Calculated properties

Task: estimate the optPBE-vdW result for a thin film exposing the (110) face of ScRu2Bi (thickness ≈ 9 Å) (remark: doubtful).
Answer: electronic density of states near the Fermi level (within about 0.2 eV) 0.715 states/eV per atom

Q: What does N12 give for the (110) face of MgAgSn in No. 139 (9.0 Å thin film)?
A: The electronic density of states near the Fermi level (within about 0.2 eV) is 0.297 states/eV per atom.

Q: What does r2SCAN+D3(BJ) give for the (010) face of Ti6TaIn5 in No. 65 (19.7 Å thin film)?
A: The electronic density of states near the Fermi level (within about 0.2 eV) is 0.965 states/eV per atom.

Q: What does r2SCAN give for Mg6RhAg in I4/mmm?
A: The electronic density of states near the Fermi level (within about 0.2 eV) is 0.323 states/eV per atom.

Task: estimate the vdW-DF result for the (101) face of La5Cu4Zn in No. 123 (14.1 Å thin film).
Answer: electronic density of states near the Fermi level (within about 0.2 eV) 0.919 states/eV per atom

Task: estimate the HSE06 result for TaRh3 in No. 194.
Answer: electronic density of states near the Fermi level (within about 0.2 eV) 0.503 states/eV per atom

Q: What does PBEsol give for the (10-10) face of Hf3Rh2PdAl3 in No. 189 (6.2 Å thin film)?
A: The electronic density of states near the Fermi level (within about 0.2 eV) is 1.007 states/eV per atom.

Q: What does r2SCAN+D3(BJ)-ATM+SOC give for HfPdCuSi2 in No. 119?
A: The electronic density of states near the Fermi level (within about 0.2 eV) is 0.253 states/eV per atom.

Q: What does HSE06 give for the (010) face of PdAu2Sn4 in No. 12 (4.2 Å thin film)?
A: The electronic density of states near the Fermi level (within about 0.2 eV) is 0.448 states/eV per atom.

Q: What does PBEsol give for Mn5Rh in P-62m?
A: The electronic density of states near the Fermi level (within about 0.2 eV) is 1.240 states/eV per atom, the polycrystalline shear modulus in the Voigt-Reuss-Hill approximation is 150.7 GPa, the Hill Young's modulus EH is 389.1 GPa, the elastic stiffness coefficient c11 is 496.3 GPa, the elastic stiffness coefficient c12 is 241.9 GPa and the elastic stiffness coefficient c13 is 182.1 GPa.

Task: estimate the PBEsol+SOC result for a free-standing 2D crystal of MnSnSe4 in No. 10 (3-layer).
Answer: electronic density of states near the Fermi level (within about 0.2 eV) 0.262 states/eV per atom, largest on-site spin moment 3.006 μB and maximum absolute m_orb over all atomic sites 0.038 μB

Q: What does PBEsol give for the (110) surface of V3W5 in P4/mmm (10.9 Å film)?
A: The electronic density of states near the Fermi level (within about 0.2 eV) is 0.727 states/eV per atom.

Q: What does PBEsol give for the (11-20) surface of Sc4Ru2PdGa in R-3m (6.8 Å film)?
A: The electronic density of states near the Fermi level (within about 0.2 eV) is 0.701 states/eV per atom.

Q: What does r2SCAN give for the (10-10) face of Ti5Co7 in No. 164 (4.1 Å thin film) (remark: doubtful)?
A: The electronic density of states near the Fermi level (within about 0.2 eV) is 1.014 states/eV per atom, the degree of spin polarisation around EF is -32.83 % and the largest on-site spin moment is 1.754 μB.

Q: What does r2SCAN give for the (110) face of Sr2Zn3 in No. 64 (5.0 Å thin film)?
A: The electronic density of states near the Fermi level (within about 0.2 eV) is 0.727 states/eV per atom.

Q: What does PBEsol give for the (100) face of BaCuSnSb in No. 63 (11.8 Å thin film)?
A: The electronic density of states near the Fermi level (within about 0.2 eV) is 0.524 states/eV per atom.

Q: What does HSE06 give for the (10-10) surface of Ca2Au6Sb in P-3m1 (5.5 Å film) (remark: doubtful)?
A: The electronic density of states near the Fermi level (within about 0.2 eV) is 0.358 states/eV per atom.

Task: estimate the AM05 result for the (010) face of La3SnSb2 in No. 71 (9.7 Å thin film).
Answer: electronic density of states near the Fermi level (within about 0.2 eV) 0.710 states/eV per atom

Task: estimate the LDA result for a (100) film of Ti3Ru4Al (about 9 Å thick ({110} on the underlying cubic axes), with Ir for the outermost Al).
Answer: electronic density of states near the Fermi level (within about 0.2 eV) 0.904 states/eV per atom

Task: estimate the optB88-vdW result for the (11-20) face of AuSnAs in No. 156 (3.9 Å thin film).
Answer: electronic density of states near the Fermi level (within about 0.2 eV) 0.664 states/eV per atom

Q: What does r2SCAN give for the (111) face of L12 AgCu3 in No. 221 (4.3 Å thin film)?
A: The electronic density of states near the Fermi level (within about 0.2 eV) is 0.282 states/eV per atom.

Q: What does optB88-vdW give for the (100) face of YFe2Ge2 in No. 139 (3.9 Å thin film)?
A: The electronic density of states near the Fermi level (within about 0.2 eV) is 0.878 states/eV per atom, the degree of spin polarisation around EF is -34.96 % and the largest on-site spin moment is 1.545 μB.

Task: estimate the PBEsol result for the (10-10) face of Sc3IrRh2Sn3 in No. 189 (6.4 Å thin film).
Answer: electronic density of states near the Fermi level (within about 0.2 eV) 0.780 states/eV per atom

Task: estimate the r2SCAN result for the (10-10) face of Y3RuAl3Sn2 in No. 189 (12.4 Å thin film).
Answer: electronic density of states near the Fermi level (within about 0.2 eV) 0.422 states/eV per atom

Task: estimate the PBEsol result for Fe5CoPt4 in Pmmm.
Answer: electronic density of states near the Fermi level (within about 0.2 eV) 0.802 states/eV per atom, degree of spin polarisation around EF -42.18 %, polycrystalline shear modulus in the Voigt-Reuss-Hill approximation 89.23 GPa, Hill Young's modulus EH 236.6 GPa, largest on-site spin moment 2.888 μB and Poisson's ratio (Voigt–Reuss–Hill average) 0.326

Q: What does LDA give for the (11-20) face of HfTe in No. 187 (9.2 Å thin film)?
A: The electronic density of states near the Fermi level (within about 0.2 eV) is 0.629 states/eV per atom.

Q: What does LDA give for Mo4C3 in No. 160?
A: The electronic density of states near the Fermi level (within about 0.2 eV) is 0.539 states/eV per atom.

Task: estimate the vdW-DF3-opt1 result for CoNiAs in No. 216.
Answer: electronic density of states near the Fermi level (within about 0.2 eV) 0.790 states/eV per atom and mean magnitude of the group velocity on the Fermi surface 3.112 10⁵ m/s

Q: What does HSE06 give for the (100) face of MgLaPt in No. 129 (6.3 Å thin film)?
A: The electronic density of states near the Fermi level (within about 0.2 eV) is 0.709 states/eV per atom.

Q: What does r2SCAN give for Ta2NbWC4 in P4mm?
A: The electronic density of states near the Fermi level (within about 0.2 eV) is 0.345 states/eV per atom.

Task: estimate the HSE12 result for the (001) face of PtNiZn3 in No. 15 (8.6 Å thin film).
Answer: electronic density of states near the Fermi level (within about 0.2 eV) 0.263 states/eV per atom

Task: estimate the r2SCAN result for the (100) face of ScCoBN in No. 129 (4.9 Å thin film).
Answer: electronic density of states near the Fermi level (within about 0.2 eV) 0.568 states/eV per atom